Simulation summary

When Ga3 In1 Sb4 in P4̄3m is calculated with HSE06 with spin-orbit coupling where it matters, at 300 K, the density-of-states mass of the holes in HSE06 is 0.44 mₑ.
We ran HSE06 with spin-orbit coupling where it matters, at 300 K on Cd4 Se1 Te3 in Pmm2 and found that its density-of-states mass of the holes in HSE06 is 0.48 mₑ.
When MgCd2ZnSe4 in I-4 is calculated with HSE06 with spin-orbit coupling where it matters, at 300 K, the density-of-states mass of the holes in HSE06 is 1.18 mₑ.
We ran HSE06 with spin-orbit coupling where it matters, at 300 K on iridarsenite (iridium diarsenide) and found that its density-of-states mass of the holes in HSE06 is 0.85 mₑ.